DFT results

monoclinic ZrMo2O8 in #15, +2% strain along the [100] axis, no transverse cell relaxation / DFT-r2SCAN / lowest optical phonon frequency at Γ (imaginary shown as negative): 64.74 cm^-1 / average electronic part of the relative permittivity: 4.537 / static refractive index n(0) averaged over directions: 2.130